We ran r2SCAN on HSE06 geometries on a B-on-Si substitution adjacent to antisite C on the Si sublattice in 3C-SiC (space group No. 216) (3C polytype, charge 0, spin 1/2, about Cs symmetry, nucleus: Si with 4 C at 1.88 to 1.92 Å, 4.32 Å from the atom with the most spin) (remark: the isotropic part lacks core polarization) and found that its isotropic hyperfine interaction with the ²⁹Si nucleus is -12.4 MHz and its ²⁹Si dipolar hyperfine coupling T (A∥ = a$_{iso}$ + 2T) is -1.97 MHz.